L10 PdCu [P4/mmm] | RPA@r²SCAN | energy relative to the CsCl type structure 4.06 meV/atom
FeSi [P63/mmc] | SCAN (remark: doubtful: it includes the strain energy of another functional's geometry) | energy relative to the CsCl type structure 770.5 meV/atom
NiAl [Pmmn] | MS-PBEl (remark: doubtful: it includes the strain energy of another functional's geometry) | energy relative to the CsCl type structure 76.93 meV/atom
caesium iodide [P6₃/mmc] | r2SCAN meta-GGA | energy relative to the CsCl type structure 65.08 meV/atom
ruthenium monosilicide [F4̄3m] | r²SCAN-L | energy relative to the CsCl type structure 754.0 meV/atom
CsBr [P63/mmc], started as P63/mmc | SCAN+rVV10 | energy relative to the CsCl type structure 47.87 meV/atom
BaZn [Cmcm] | MACE-MPA-0 (machine-learned potential) (remark: doubtful: it relaxed to a cell whose proportions differ from the given one's by over 8%) | energy relative to the CsCl type structure 10.90 meV/atom